First-principles data

At the DFT-r2SCAN level, Mg3In2Ga2 in C2/m shows an occupation n_4p per Ga atom of 2.6 and an EF-referenced center of mass of the occupied Ga 4p partial DOS of -3.11 eV.
At the DFT-r2SCAN level, La2Rh6B in Fm-3m shows an occupation n_5d per La atom of 2.3, an EF-referenced center of mass of the occupied La 5d partial DOS of -2.64 eV, an occupation n_4f per La atom of 0.3, an EF-referenced center of mass of the occupied La 4f partial DOS of -1.87 eV, an occupation n_4d per Rh atom of 8.2 and an EF-referenced center of mass of the occupied Rh 4d partial DOS of -2.23 eV.
According to DFT-r2SCAN, Sc2NiAg in P4/mmm has an occupation n_3d per Sc atom of 1.9, an EF-referenced center of mass of the occupied Sc 3d partial DOS of -1.94 eV, an occupation n_3d per Ni atom of 8.9, an EF-referenced center of mass of the occupied Ni 3d partial DOS of -2.13 eV, an occupation n_4d per Ag atom of 9.7 and an EF-referenced center of mass of the occupied Ag 4d partial DOS of -5.37 eV.
According to DFT-r2SCAN, LiAg2AsO4 in I-4 has an occupation n_4d per Ag atom of 9.9, an occupied Ag 4d band center relative to the valence band maximum of -1.65 eV, an occupation n_4s per As atom of 0.5, an occupied As 4s band center relative to the valence band maximum of -9.04 eV, an occupation n_4p per As atom of 1.2 and an occupied As 4p band center relative to the valence band maximum of -5.57 eV.